Computed values

| crystal | space group | system | theory | remark | substitutional energy [eV] |
|---|---|---|---|---|---|
| IrFeYSi2 | I-4m2 | manganese substitutional on iron (Mn_{Fe}), 1 in every 5 substituted | r2SCAN+rVV10 | - | -0.56 |
| Mn7LaO12 | Im-3 | cobalt substitutional on manganese (Co_{Mn}) (4-fold site), 1 in every 14 substituted | vdW-DF-C09 | doubtful: it includes the strain energy of another functional's geometry | 1.74 |
| NiCoAs | F-43m | copper substitutional on cobalt (Cu_{Co}), 1 in every 8 substituted | r2SCAN+rVV10 | doubtful | 0.02 |
| AgPdZr | P4/nmm | tungsten substitutional on zirconium (W_{Zr}), 1 in every 8 substituted | DFT-LDA | doubtful: it includes the strain energy of another functional's geometry | 1.24 |
| Co2FeAl | Fm-3m | Sb substituting for Fe, 1 in 8 | r2SCAN+rVV10 | - | 1.32 |
| Ge8SSe5Te2 | Pm | antimony substitutional on germanium (Sb_{Ge}) (site 6 of 8), 1 in every 16 substituted | PET-OMAD-S (machine-learned potential) | doubtful: it includes the strain energy of another functional's geometry | 0.25 |
| InRu2Y3 | P4/mmm | zinc substitutional on indium (Zn_{In}), 1 in every 4 substituted | GGA-PBEsol | - | 0.52 |
| Si5CGe4 | P1 | arsenic substitutional on germanium (As_{Ge}) (site 4 of 4), 1 in every 12 substituted | PET-OMAD-S (machine-learned potential) | - | 0.52 |
| stannite-type copper zinc germanium sulfide | - | tungsten substitutional on copper (W_{Cu}), 1 in every 8 substituted | GGA-PBEsol | doubtful: a missing or small moment may come from starting with too little spin, or none | 3.15 |
| HgPb7Te8 | Pmmm | selenium substitutional on tellurium (Se_{Te}) (site 1 of 5), 1 in every 16 substituted | GGA-PBEsol | - | -0.26 |
| Sr3Ga8 | C2/m | Si substituting for Ga (site 2 of 4), 1 in 24 | PET-MAD-S 1.6 (machine-learned potential) | - | 0.05 |
| ordered Al0.5Ga0.5 | Amm2 | silicon substitutional on aluminum (Si_{Al}) (next to 8 Al and 2 Ga), 1 in every 15 substituted | PET-OMAD-S (machine-learned potential) | - | 0.22 |
| Al6Fe | Cmcm | platinum substitutional on iron (Pt_{Fe}), 1 in every 4 substituted | r2SCAN+rVV10 | - | -1.11 |
| rock-salt TiC | Fm-3m | Si substituting for C, 1 in 27 | r2SCAN+D3(BJ)-ATM | - | 3.51 |
| Mo2Sb3 | C2/m | tin substitutional on antimony (Sn_{Sb}) (site 3 of 3), 1 in every 18 substituted | r2SCAN+rVV10 | doubtful: it includes the strain energy of another functional's geometry | 0.07 |
| BeCN2 | I-42d | antimony substitutional on beryllium (Sb_{Be}), 1 in every 12 substituted | HSE | doubtful: it includes the strain energy of another functional's geometry | 5.70 |
| Pd3IrGe2Si2 | Pm | copper substitutional on germanium (Cu_{Ge}) (site 1 of 2), 1 in every 8 substituted | HSE | doubtful: it includes the strain energy of another functional's geometry | 0.89 |
| KH3O2 | P21/c | cesium substitutional on potassium (Cs_{K}), 1 in every 8 substituted | PET-OMat-S (machine-learned potential) | - | 0.26 |
| Sb2AsS2 | C2/m | silver substitutional on antimony (Ag_{Sb}) (3-fold site), 1 in every 12 substituted | HSE06+D3(BJ) | doubtful: it includes the strain energy of another functional's geometry | 1.84 |
| Pd6Ba2BAs | R-3m | carbon substitutional on boron (C_{B}), 1 in every 4 substituted | r2SCAN+D3(BJ)-ATM | doubtful: it includes the strain energy of another functional's geometry | 1.51 |
| Sn2Zn3O7 | Cmc21 | cadmium substitutional on zinc (Cd_{Zn}) (site 2 of 2), 1 in every 12 substituted | HSE | - | 0.99 |
| lead dioxide | Pnma | zirconium substitutional on lead (Zr_{Pb}), 1 in every 8 substituted | WC | doubtful: it includes the strain energy of another functional's geometry | -7.90 |
| AlCu2AuS4 | I-42m | zinc substitutional on aluminum (Zn_{Al}), 1 in every 4 substituted | SOGGA | doubtful: it includes the strain energy of another functional's geometry | 1.39 |
| HfSeH2 | R3m | arsenic substitutional on selenium (As_{Se}), 1 in every 16 substituted | r²SCAN | doubtful | 1.82 |
| Mo2WSe2Te4 | P-6m2 | phosphorus substitutional on tellurium (P_{Te}) (site 2 of 2), 1 in every 16 substituted | HSE | doubtful: it includes the strain energy of another functional's geometry | 0.66 |
| InZr4Sc | C2/m | hafnium substitutional on scandium (Hf_{Sc}), 1 in every 6 substituted | BEEF-vdW | doubtful: it includes the strain energy of another functional's geometry | 0.31 |
| GaRhY | Pnma | zinc substitutional on gallium (Zn_{Ga}), 1 in every 8 substituted | r²SCAN | - | 0.65 |
| Fe2NbTaB2 | Amm2 | ruthenium substitutional on iron (Ru_{Fe}) (next to 1 B, 4 Fe, 1 Nb and 4 Ta), 1 in every 10 substituted | r²SCAN | - | -0.28 |
| copper chromite | I41/amd | gallium substitutional on copper (Ga_{Cu}), 1 in every 4 substituted | optPBE-vdW | doubtful: it includes the strain energy of another functional's geometry | -2.13 |
| Al6GaP3As4 | C2/m | beryllium substitutional on aluminum (Be_{Al}) (next to 5 As and 1 P), 1 in every 18 substituted | PET-OMAD-S (machine-learned potential) | - | 1.00 |
| Sn2Ge3Si7 | Pm | phosphorus substitutional on germanium (P_{Ge}) (site 2 of 3), 1 in every 6 substituted | DFT-LDA | doubtful: it includes the strain energy of another functional's geometry | 0.37 |
| C14 Fe2Hf | - | scandium substitutional on hafnium (Sc_{Hf}), 1 in every 12 substituted | r²SCAN | doubtful: it includes the strain energy of another functional's geometry | 0.18 |